Calculated properties

1. hydroxylated m-HfO2(-111) slab with 2.3 singly coordinated and 2.3 bridge-bonded OH groups per nm² of surface, C atom (in C9H24HfN3O3; bonded to 2 H, N and C; one of 2 alike) of the adsorbed product of the step O-Hf(NEtMe)3* + O3 → O-Hf(NEtMe)2(NMeCHMe-OOOH)* (earlier: Hf(NEtMe)4 binds at O-H and loses NEtMe as HNEtMe), coverage 0.76 per nm²: r²SCAN+rVV10 (remark: the product may have lower forms) C–H bond length 1.10 Å, C–N bond length 1.46 Å, carbon–carbon bond length 1.53 Å, height relative to the topmost heavy atom of the surface before adsorption 3.1 Å
2. unsupported (001) nanosheet comprising 2 cationic layers of orthorhombic Pca21-Hf0.5Zr0.5O2, polar axis c, Hf and Zr in alternate planes, 1×2 cell, with 1 × (O²⁻ added on the positive face and O²⁻ taken off on the negative face) per 53 Å² cell, faces named by its polarization as cut: r²SCAN+rVV10 (remark: not checked against measurements; the film left that phase as it relaxed, and what it became depends on the search) effective coordination number in cation layer 1, counted from the positively polarized surface 5.2, effective coordination number in cation layer 2, counted from the positively polarized surface 5.2